DFT results

| crystal | space group | case | theory | result |
|---|---|---|---|---|
| B4Ti3 | C2/m | - | DFT (LDA) | density of states within about 0.4 eV of the Fermi level 0.424 states/eV per atom |
| fluorite-type PtSn2 | Fm-3m | manganese dopant on a tin site (Mn_{Sn}), 1-in-16 replacement | TASK | density of states within about 0.4 eV of the Fermi level 0.267 states/eV per atom; spin polarisation near the Fermi level 2.20 %; net spin moment of the cell 4.662 μB; largest spin moment on one atom 4.437 μB |
| Hf3Zr3CN5 | Pmm2 | neutral Hf-on-Zr antisite (site 3 of 3), 24-atom cell | hybrid DFT (HSE06) | density of states within about 0.4 eV of the Fermi level 0.227 states/eV per atom |
| Ag4CuMg5 | P4/mmm | zinc dopant on a silver site (Zn_{Ag}) (8-fold site), 1-in-16 replacement | DFT (r2SCAN) | density of states within about 0.4 eV of the Fermi level 0.258 states/eV per atom |
| Ca2GeIn2Sr | Cmcm | neutral germanium vacancy defect (Vac_{Ge}), 36-site supercell | HISS | density of states within about 0.4 eV of the Fermi level 0.338 states/eV per atom |
| AlCr7Ta3V | P3m1 | neutral chromium vacancy defect (Va_{Cr}) (site 2 of 3), 36-site supercell | DFT (LDA) | density of states within about 0.4 eV of the Fermi level 0.983 states/eV per atom |
| C2SnZr3 MAX phase | - | - | hybrid DFT (HSE06) | density of states within about 0.4 eV of the Fermi level 0.228 states/eV per atom |
| BiNb12Sb3 | Fm-3 | - | DFT-PBEsol | density of states within about 0.4 eV of the Fermi level 0.705 states/eV per atom; energy of mixing from Nb3Bi and Nb3Sb in the Pm-3n structure 0.487 meV/atom |
| Ta2W2Se7Te | Pm | Nb substituting for Ta (next to 5 Se and 1 Te), 1 in 4 | r2SCAN+rVV10 | density of states within about 0.4 eV of the Fermi level 0.395 states/eV per atom |
| BiLa2Pd2 | P4/mbm | neutral bismuth-on-palladium antisite (Bi_{Pd}), 30-site supercell | DFT (r2SCAN) | density of states within about 0.4 eV of the Fermi level 0.539 states/eV per atom |
| HfNi4Ti | F-43m | - | r2SCAN+SOC | density of states within about 0.4 eV of the Fermi level 1.020 states/eV per atom |
| VSi2 | P3212 | Pb substituting for V, 1 in 9 | DFT-PBEsol | density of states within about 0.4 eV of the Fermi level 0.444 states/eV per atom |
| Sc3Se2Si | Immm | sulfur dopant on a selenium site (S_{Se}), x_S = 10% | r2SCAN+D3(BJ)-ATM | density of states within about 0.4 eV of the Fermi level 0.323 states/eV per atom |
| Co3CuNb2 | R-3m | neutral niobium vacancy defect (Vac_{Nb}), 24-site supercell | HISS | density of states within about 0.4 eV of the Fermi level 0.424 states/eV per atom; spin polarisation near the Fermi level 5.40 %; net spin moment of the cell 25.39 μB; largest spin moment on one atom 2.094 μB |
| Al2Ni2Zn | P4/mbm | neutral nickel-on-zinc antisite (Ni_{Zn}), 30-site supercell | DFT (r2SCAN) | density of states within about 0.4 eV of the Fermi level 0.312 states/eV per atom |
| AuBa2In4Pd3 | C222 | strontium dopant on a barium site (Sr_{Ba}), 1-in-6 replacement | DFT (r2SCAN) | density of states within about 0.4 eV of the Fermi level 0.529 states/eV per atom |